Calculated properties

Ti(N(CH3)2)4 adsorbed on Al-terminated γ-TiAl(110); r2SCAN+rVV10//rev-vdW-DF2 (remark: the same calculation in rev-vdW-DF2 missed its lab check on binding energies; the slab's lower magnetic state isn't used); ΔG_ads (harmonic approximation, 200 °C, 10 Pa): 0.11 eV; ΔG_ads (harmonic approximation, 300 °C, 10 Pa): 0.48 eV; ΔG_ads (harmonic approximation, 400 °C, 10 Pa): 0.85 eV
CF4/Ir(111); r2SCAN+rVV10//rev-vdW-DF2 (remark: the same calculation in rev-vdW-DF2 missed its lab check on binding energies); ΔG_ads (harmonic approximation, 200 °C, 10 Pa): 0.79 eV; ΔG_ads (harmonic approximation, 300 °C, 10 Pa): 1.00 eV; ΔG_ads (harmonic approximation, 400 °C, 10 Pa): 1.20 eV
SiHF3 adsorbed on Si/Ti-terminated C54-TiSi2(131) (axes a < b < c); r2SCAN+rVV10//rev-vdW-DF2 (remark: the same calculation in rev-vdW-DF2 missed its lab check on binding energies; some starts fell apart, so it may be short-lived); ΔG_ads (harmonic approximation, 200 °C, 10 Pa): -0.14 eV; ΔG_ads (harmonic approximation, 300 °C, 10 Pa): 0.11 eV; ΔG_ads (harmonic approximation, 400 °C, 10 Pa): 0.35 eV
c-CH(CH2CH3)CH2CH2CH2CH2CH2/Ru(10-15); r2SCAN+rVV10//rev-vdW-DF2 (remark: the same calculation in rev-vdW-DF2 missed its lab check on binding energies); ΔG_ads (harmonic approximation, 200 °C, 10 Pa): -0.25 eV; ΔG_ads (harmonic approximation, 300 °C, 10 Pa): 0.02 eV; ΔG_ads (harmonic approximation, 400 °C, 10 Pa): 0.28 eV